{"formula": "cesium lithium vanadium telluride Cs2Li2VTe4", "sg": "C222", "xc": "r2SCAN+rVV10", "DOS at the Fermi level [per eV per atom]": 0.17}
{"formula": "ytterbium cobalt oxide Yb2Co3O8", "sg": "C2", "xc": "r2SCAN+U", "average net Bader charge per Yb atom [e]": 2.18, "average net Bader charge per Co atom [e]": 1.57, "average net Bader charge per O atom [e]": -1.13}